DFT results

| compound | symmetry | case | theory | result |
|---|---|---|---|---|
| Li3BaGaTe4 | P-43m | neutral Te-on-Li antisite, 36-atom cell | PBE+D3 | cell spin magnetic moment 1 μB; maximum local spin moment 0.257 μB |
| rhombohedral NiTiSi4(11-20) surface | R-3m | film thickness 7.3 Å | DFT (PBE) | mean density of states in a window of roughly ±0.2 eV centred on E_F 0.471 states/eV per atom |
| Pt2SSe3 | Pm | sheet, 2 layers | r2SCAN+rVV10 | cleaving energy 0.38 J m⁻² |
| diamond cubic Si | Fd-3m | (111) surface, 15.7 Å film, hydrogen-capped | DFT (PBEsol) | ionisation energy 4.70 eV |